Computed values

formula & symmetry & case & experiment & functional & result \\
\hline
FePd (iron palladium) & P6$_3$/mmc & - & - & EAM (force field) & lowest optical phonon at the zone centre (negative if imaginary) 57.30 cm⁻¹ \\
Al$_2$O$_3$ (aluminium oxide) & R3m & uniaxial [0001] strain of +2.4% & - & PBEsol & lowest optical phonon at the zone centre (negative if imaginary) 220.2 cm⁻¹ \\
Li12Bi4SO11 & Amm2 & - & - & MACE-MPA-0 (machine-learned potential) & lowest optical phonon at the zone centre (negative if imaginary) -110.3 cm⁻¹ \\
ordered Zr$_{0.5}$Ti$_{0.5}$VO$_4$ & Cm & - & - & MACE-MPA-0 (machine-learned potential) & lowest optical phonon at the zone centre (negative if imaginary) 67.33 cm⁻¹ \\
Cd3ZnSe3Te & P3m1 & - & - & PET-OMAD-S (machine-learned potential) & lowest optical phonon at the zone centre (negative if imaginary) 26.44 cm⁻¹ \\
TiW & Cmmm & under biaxial strain of +2% in the (010) plane & - & PET-OMAD-S (machine-learned potential) & lowest optical phonon at the zone centre (negative if imaginary) 122.1 cm⁻¹ \\
HfSi$_2$Ge$_3$ & Cm & - & - & PET-OMAD-S (machine-learned potential) & lowest optical phonon at the zone centre (negative if imaginary) 37.05 cm⁻¹ \\
tetragonal hafnium dioxide & - & uniaxial [001] strain of +3% & unstrained HfO2 (phase not stated): electronic permittivity = 4 (refractive index squared) & PBEsol & lowest optical phonon at the zone centre (negative if imaginary) 63.58 cm⁻¹; mean electronic relative permittivity 5.074 \\